{"formula": "amorphous In2O3", "case": "In atom (bonded to 6 O at 2.11 to 2.31 Å) (the 3rd highest in coupling of 3 such), defect-free, quenched sample 3", "xc": "r²SCAN", "remark": "such values missed their lab check, which had only other elements; a learned potential made the glass", "indium-115 quadrupolar coupling C_Q [MHz]": -130, "EFG asymmetry parameter η": 0.35}